DFT results

Within r2SCAN+rVV10, monoclinic NaTl2NpBr8 [#10] is found to have a formation energy of -1.2 eV/atom. Within r2SCAN, hexagonal Mg6PdGa2 [#189] is found to have a mean Bader charge (Mg) of 1.45 e, a mean Bader charge (Pd) of -3.64 e and a mean Bader charge (Ga) of -2.55 e. monoclinic NaBeTiTe3 [#11] was studied in r2SCAN+rVV10, where its nearest neighbours (Be–Te) equals 2.43 Å, its nearest neighbours (Ti–Te) equals 2.74 Å and its nearest neighbours (Na–Te) equals 3.23 Å. monoclinic C11H18O3 [#4] was studied in r2SCAN+rVV10, where its electrons per atom (filled shells, C 2p) equals 2.9, its band centre from the valence band top (filled shells, C 2p) equals -4.21 eV, its electrons per atom (filled shells, H 1s) equals 0.7, its band centre from the valence band top (filled shells, H 1s) equals -4.56 eV, its electrons per atom (filled shells, O 2p) equals 4.6 and its band centre from the valence band top (filled shells, O 2p) equals -3.76 eV. Within r2SCAN+rVV10 shifted to the HSE06 gap, tetragonal CsRbReO4 [#82] is found to have a refractive index at long wavelengths of 1.65, an electronic permittivity of 2.71, a refractive index at 589 nm of 1.71, a birefringence at long wavelengths of 0.092, a birefringence at 589 nm of 0.140 and an onset of direct absorption at 1 per μm of 2.26 eV. Within r2SCAN+rVV10, tetragonal LaAgTe2 [#113] is found to have a volume of 33 Å³/atom. rhombohedral PbMgFe2O6 [#146] was studied in r2SCAN+U shifted to the HSE06 gap, where its calculated onset above band gap equals 0.31 eV, its onset of direct absorption at 10 per μm equals 3.29 eV, its direct absorption at 589 nm equals 0.00 per μm and its efficiency of an ideal solar cell 0.5 μm thick by direct absorption equals 6.5 %. orthorhombic Ca6PdIn5 [#71] was studied in r2SCAN, where its bulk modulus equals 41 GPa. Within r2SCAN, hexagonal LaZn2Al3 [#191] is found to have a colour CIELAB (L*) of 84, a colour CIELAB (a*) of -1, a colour CIELAB (b*) of 0.00 and a colour CIELAB (C*) of 1. Within r2SCAN, monoclinic GdCBr [#12] is found to have a mean spins with what they induce (Gd) of 7.04 μB. monoclinic Co3Se4 was studied in r2SCAN, where its resistivity times mean free path along worst axis equals 346 ×10⁻¹⁶ Ω m². tetragonal Mn2FePt [#119] was studied in r2SCAN, where its log moment slope with log volume equals 0.65 and its hydrostatic bulk modulus equals 139 GPa. Within r2SCAN, trigonal Ni2InSe3 [#164] is found to have a nearest neighbours (Ni–Se) of 2.35 Å and a nearest neighbours (Ni–In) of 2.75 Å. hexagonal Nd3TiSb5 [#193] was studied in r2SCAN+rVV10, where its states at the Fermi level per eV per atom of its element (Nd 5d) equals 0.26, its states at the Fermi level per eV per atom of its element (Ti 3d) equals 0.62, its states at the Fermi level per eV per atom of its element (Sb 5s) equals 0.011 and its states at the Fermi level per eV per atom of its element (Sb 5p) equals 0.31. orthorhombic TlScSnS3 [#63] was studied in r2SCAN + spin-orbit coupling, where its valence spin splitting equals 0.00 meV, its valence spin splitting coefficient α equals 0.00 eV Å, its conduction spin splitting equals 0.00 meV and its conduction spin splitting coefficient α equals 0.00 eV Å. Mn2FeCuN [P4/mmm] was studied in r2SCAN, where its mean Bader charge (Mn) equals 0.82 e, its mean Bader charge (Fe) equals 0.55 e, its mean Bader charge (Cu) equals -0.55 e and its mean Bader charge (N) equals -1.65 e.